Simulation summary

With r²SCAN+rVV10, we obtain for HF-exposed hydroxylated m-ZrO2(001) (starting surface 7.5 bridging OH/nm², HF uptake 1.9 per nm²) (simulation cell with a 1.07 nm² cross-section parallel to the surface) (remark: from a provisional projection) an ICOHP(F-Zr), mean for added F bonded to 1 Zr of -5.39 eV and an ICOBI-derived mean bond order of F–Zr bonds formed by added F having 1 Zr in the first coordination shell of 0.65. Calculations on an O atom (bonded to 2 Ga and 1 Zn; to 1 In, 2 Ga and 1 Zn without the defect; 1.67 Å from the defect) at an O vacancy holding two H (charge +2; as one H on metal and a hydroxyl; the missing O was bonded to 2 In, 1 Ga and 1 Zn; nearest metals Zn at 1.8 Å, Ga at 1.9 Å, In at 2.8 Å, In at 2.8 Å and In at 3.2 Å) in amorphous In-Ga-Zn-O (In:Ga:Zn = 3:2:1) with HSE06 on r²SCAN geometries (remark: such values missed their lab check; a learned potential made the glass) yield a ¹⁷O quadrupolar coupling constant C_Q of -4.29 MHz. Calculations on a shorted capacitor of polar (Pca21) Hf0.5Zr0.5O2 (001) between Ti-ended TiN(111) electrodes (8 cation planes thick, ordered alloy, rock-salt TiN strained to fit the film, abrupt single-domain model, polarization counted from cubic fluorite, with Ru in place of the metal of the electrode's first plane at its top interface) with LDA on r²SCAN+rVV10 geometries (remark: not checked against measurements) yield a difference in electron barrier height averaged over both contacts (upward minus downward polarisation) of 0.93 eV and an energy difference between the two polarisation directions (upward minus downward) of -1.12 J m-2. With HSE06 on r²SCAN geometries, we obtain for a Zn atom (bonded to 5 O; 3.64 Å from the defect) at an O vacancy holding one H (charge +1; as H on metal; the missing O was bonded to 4 Zn; nearest metals Zn at 1.9 Å, Zn at 2.0 Å, Zn at 2.0 Å, Zn at 2.4 Å and Zn at 3.1 Å) in amorphous Ga-Zn oxide (Ga:Zn = 1:5) (remark: such values missed their lab check; a learned potential made the glass) a ⁶⁷Zn NMR quadrupolar coupling parameter C_Q of -13.4 MHz. Calculations on the conversion of 5 gaseous MoI4, 3 gaseous SiCl4 and 6 gaseous H2 into solid Mo5Si3, 10 gaseous I2 and 12 gaseous HCl with ωB97M-V with measured sublimation enthalpies and rev-vdW-DF2's formation energy of the solid (remark: this method missed its lab check) yield a ΔrH(298 K) of 6.21 eV. Calculations on Mg at an Pd site in a-Pd80Si20 (average over sites) with DFT-r2SCAN (remark: not checked against measurements; a learned potential made the glass; only 1 site gave a value; sites were chosen for an easy hop of the host's atom) yield a vacancy exchange barrier with a neighboring Pd vacancy of 0.17 eV. With r²SCAN ΔSCF on r²SCAN+rVV10 geometries, we obtain for an O atom (bonded to C; O-C 1.14 Å; one of 2 alike) of intact adsorbed dicobalt hexacarbonyl tert-butylacetylene on adsorbate-free Ir(111) (at a coverage of 0.63/nm²) (remark: not checked against measurements; partly dissociated, with a bond stretched by over 18%; at best metastable, as a reacted form is lower; a charge-transfer final state, so the main line may lie higher) a ΔEB(O 1s) + Φ(adsorbate-free surface), relative to gaseous Co2(CO)6(HC≡CtBu), O bonded to C of -1.63 eV and a final-state (screening) part of the O 1s shift (relative to O bonded to C in gaseous CCTBA, after adding the adsorbate-free surface's work function) of -1.96 eV. With LAK on r²SCAN geometries, we obtain for an O atom (bonded to 2 In and 2 Zn; 3.86 Å from the defect) at interstitial H (charge +1; as a hydroxyl; nearest metals Zn at 2.5 Å, In at 2.6 Å, Zn at 2.7 Å, Ga at 2.9 Å and Zn at 2.9 Å) in amorphous In-Ga-Zn-O (In:Ga:Zn = 2:1:1) (remark: such values missed their lab check; a learned potential made the glass; includes a lasting rearrangement of the glass) a ¹⁷O quadrupolar coupling constant C_Q of 3.03 MHz. Calculations on an O atom (bonded to 2 In and 1 Zn; to 3 In and 1 Zn without the defect; 3.03 Å from the defect) at an O vacancy with one H 2.2 Å away (charge -1; as H on metal; the missing O was bonded to 2 In and 1 Zn; the metals nearest to the vacant site are In at 1.6 Å, In at 1.8 Å, Zn at 2.3 Å, In at 3.2 Å and In at 3.3 Å) in non-crystalline In-Zn oxide of metal composition In:Zn = 1:1 with LAK on r²SCAN geometries (remark: such values missed their lab check; a learned potential made the glass; the structure isn't a minimum in HSE06; it may ionize in a larger cell; metals trap two of the electrons, and in HSE06 such forms are almost never as stable as charge +1) yield a ¹⁷O quadrupolar coupling constant C_Q of 3.02 MHz. Calculations on an O atom (bonded to 1 In and 2 Ga; 3.49 Å from the defect) at an O vacancy (charge +2; the missing O was bonded to 1 In and 3 Ga; nearest metals Ga at 1.8 Å, Ga at 2.3 Å, In at 2.8 Å, Ga at 3.2 Å and Ga at 3.5 Å) in non-crystalline In-Ga oxide of metal composition In:Ga = 1:2 with LAK on r²SCAN geometries (remark: such values missed their lab check; a learned potential made the glass) yield a ¹⁷O quadrupolar coupling constant C_Q of 3.97 MHz. Calculations on W on Hf's site near the interface of amorphous HfO2 on amorphous SiO2 (0.3 Å into the amorphous HfO2 from interface 2, at a site bonded to 7 O, Fermi level at the VBM of amorphous HfO2, against bcc W and hcp Hf) with DFT-HSE06 (remark: one site in one model; includes a wider rearrangement of the stack; not converged with the cell's size; a hybrid's energy for a metal is a doubtful reference; not checked against measurements) yield a formation energy (q = -2) of 14.51 eV, a formation energy (q = -3) of 18.87 eV and a formation energy (q = -4) of 24.37 eV. With PBEsol on rescaled r²SCAN geometries, we obtain for a free-standing 0.47 nm thick (110) film of TaN (Fm-3m) (3 atomic layers) (remark: not checked against measurements) a formation energy per atom relative to the parent bulk crystal at 0 K of 0.661 eV/atom and an effective surface energy γ_eff at 0 K (excess energy per nominal area) of 2.35 J m-2. Calculations on a C atom (bonded to 3 H and Si; one of 6 alike) of intact adsorbed SiMe3(NHSiMe3) on clean Si(100)-p(2×2) surface with asymmetric dimers (at a coverage of 0.85/nm²) with HSE06 ΔSCF on r²SCAN+rVV10 geometries (remark: not checked against measurements; at best metastable, as a reacted form is lower) yield a core-level C 1s binding-energy shift (relative to C bonded to 3 H and Si in gaseous SiMe3(NHSiMe3)) of -0.17 eV. With harmonic transition-state theory on RPBE//rev-vdW-DF2, we obtain for adsorbed CHNH → adsorbed CNH + adsorbed H on η2-CuAl(001) with Al/Cu termination, lattice axes labelled so that b < c < a a log10 of the forward rate coefficient in s⁻¹ at 200 °C of -5.3, a log10 of the forward rate coefficient in s⁻¹ at 300 °C of -2.1, a log10 of the forward rate coefficient in s⁻¹ at 400 °C of 0.2 and a 300 °C reverse rate constant per site at unit coverages, log10(k/s⁻¹) of 8.7. Calculations on V_Si near the SiO2/Si0.75Ge0.25(110) interface (Si0.75Ge0.25 pseudomorphic to Si) (6.5 Å into Si0.75Ge0.25 from interface no. 2, site having 2 Ge and 2 Si atoms as bonding partners) with DFT-HSE06 (remark: one site in one model; one charge is only metastable; a nearby site is lower; a lower state of another sort isn't counted; the defect moves or rebonds away from this site; this method missed its lab check) yield a -2/-3 trap level above the Si0.75Ge0.25 valence band edge of 1.15 eV, a (-2/-3) charge transition level below the CBM of Si0.75Ge0.25 of -0.25 eV, a thermodynamic transition level ε(-2/-3) relative to the valence band maximum of amorphous SiO2 of 5.00 eV and a thermodynamic transition level (-2/-3), energy below the conduction band minimum of amorphous SiO2 of 2.47 eV. With PBEsol on HSE06 geometries, we obtain for the As_N-Cd_Ga associate in GaN (charge 0, spin 1/2, about Cs symmetry, nucleus: Ga with 3 N at 1.92 to 1.94 Å and 1 As at 2.27 Å, 2.27 Å from the atom with the most spin, mean of 2 alike) (remark: the isotropic part lacks core polarization) a Fermi contact term for ⁶⁹Ga of -32.0 MHz and a b(⁶⁹Ga) (axial hf term, A∥ = a + 2b) of 2.21 MHz.